At the rMS-RPBEl level, Cs2SeF2Br3Cl (space group Fmm2) shows an E_form of -1.35 eV atom⁻¹.